Computed values

Calculations on an O atom (bonded to 1 In and 3 Zn; 3.93 Å from the defect) at interstitial H (charge -1; as H on metal; nearest metals Zn at 1.7 Å, Zn at 1.8 Å, Zn at 2.8 Å, Zn at 3.1 Å and In at 3.5 Å) in a-In-Zn-O (cation ratio In:Zn = 1:1) with r²SCAN (remark: such values missed their lab check; a learned potential made the glass; usually not the lowest form at this charge) yield a C_Q(¹⁷O) of -2.03 MHz and a quadrupolar asymmetry of 0.77.

Calculations on an O atom (bonded to 1 In and 2 Ga; 3.62 Å from the defect) at an O vacancy (charge 0; the missing O was bonded to 1 In and 2 Ga; nearest metals Ga at 1.6 Å, Ga at 1.6 Å, In at 2.3 Å, Ga at 3.5 Å and Ga at 3.8 Å) in non-crystalline In–Ga–Zn oxide with [In]:[Ga]:[Zn] = 2:3:1 with r²SCAN (remark: such values missed their lab check; a learned potential made the glass) yield a C_Q(¹⁷O) of 4.86 MHz and a quadrupolar asymmetry of 0.54.

With HSE06 on r2SCAN geometries, we obtain for an O atom (bonded to 2 In and 2 Zn; 3.31 Å from the defect) at an O vacancy holding two H (charge +2; as one H on metal and a hydroxyl; the missing O was bonded to 2 In and 1 Ga; nearest metals Ga at 1.8 Å, In at 2.3 Å, In at 2.4 Å, Zn at 3.4 Å and Zn at 3.7 Å) in non-crystalline In–Ga–Zn oxide with [In]:[Ga]:[Zn] = 5:1:6 (remark: such values missed their lab check; a learned potential made the glass) a C_Q(¹⁷O) of -3.29 MHz.

Calculations on an O atom (bonded to 2 In and 2 Zn at 1.94 to 2.22 Å) in amorphous In-Zn oxide (In:Zn = 2:1) (defect-free, quenched sample 7) with HSE06 on r2SCAN geometries (remark: such values missed their lab check; a learned potential made the glass) yield a C_Q(¹⁷O) of 2.06 MHz.